PBEsol run on AuCu3Sn4 (P-3m1, no. 164) finished: cell volume per atom = 19.3 A^3/atom
SevenNet-0 (machine-learned potential) run on ZrPt8 (I4/mmm, no. 139) finished: cell volume per atom = 16.2 A^3/atom
PBEsol run on Bi2Sb4O8BrCl (I4/mmm, no. 139) finished: cell volume per atom = 16.3 A^3/atom
PBEsol run on KSrBi (P63/mmc) finished: cell volume per atom = 36.0 A^3/atom
r²SCAN run on Ca6Sn2O (Fm-3m) finished: cell volume per atom = 26.4 A^3/atom
r²SCAN run on LaPtGeSi (P2_1/m, no. 11) finished: cell volume per atom = 20.4 A^3/atom
HSE06 run on MgZn2Se2Te (Cm, no. 8) finished: cell volume per atom = 26.1 A^3/atom
PBEsol+D3 run on Cu2AlBS4 (C2, no. 5) finished: cell volume per atom = 15.6 A^3/atom
PET-MAD-S 1.6 (machine-learned potential) run on Al2SbP (P-4m2, no. 115) finished: cell volume per atom = 24.7 A^3/atom
r²SCAN run on ScNbGe (P4/nmm) finished: cell volume per atom = 19.0 A^3/atom
PET-MAD-S 1.6 (machine-learned potential) run on TiW4 (I4/m, no. 87) finished: cell volume per atom = 16.0 A^3/atom
PET-OMat-S (machine-learned potential) run on Y4Sb3Te (Cmmm, no. 65) finished: cell volume per atom = 29.8 A^3/atom